HISS gives an S atom taking the place of an N dangling-bond atom backed by two Si and one Ga, near the interface of Si3N4 deposited on polar-face GaN (1.4 Å deep in a-Si3N4 on Ga-face GaN (0001), interface 1) (remark: one site in one model; not checked against measurements) a passivation reaction energy (negative if exothermic) exchanging atoms with orthorhombic S8 and N2 molecules (Fermi level at mid-gap of GaN) of -1.16 eV.